Simulation summary

TiZnAg2S2Te2 (Fmm2, orthorhombic) by DFT-r2SCAN → atomic volume 26 Å3/atom
Ba2TlTaO6 (Fm-3m) by DFT-PBEsol (remark: without LO-TO splitting) → maximum zone-center phonon frequency (no LO-TO splitting) 805 cm^-1
ordered Al0.5In0.5Sc (Cmcm, orthorhombic), in the MgSc2In lattice by DFT-HSE06 → calculated electronic band gap 0.0 eV
MgZnTiSnO6 (R3) by DFT-PBEsol → c33 219.7 GPa, c44 44.50 GPa, maximum phonon frequency at Γ (simulation cell) 665.2 cm^-1, enthalpy of mixing ΔH_mix from the R3 end members Zn2TiSnO6 and Mg2TiSnO6 -9.017 meV per atom, Hill-averaged Poisson ratio 0.326, longitudinal sound speed in the polycrystalline material 6.604 km s⁻¹
In2CuCa (Cmcm, orthorhombic), under 1 GPa pressure by DFT-r2SCAN → density of states N(E) averaged over approximately EF ± 0.2 eV 0.277 states/eV per atom
MnCu2SbS4 (I-42m, tetragonal) by r2SCAN+rVV10 (remark: doubtful: it includes the strain energy of another functional's geometry) → formation energy per atom -0.5 eV per atom
Ir2Ti2Ca (I4/mmm, tetragonal), under 2.5 GPa pressure by DFT-HSE06 → wavenumber of the lowest-lying optical phonon at the Brillouin zone centre (negative if imaginary) 113.1 cm^-1
NbPdGe (P63mc) by DFT-PBEsol → wavenumber of the lowest-lying optical phonon at the Brillouin zone centre (negative if imaginary) 86.57 cm^-1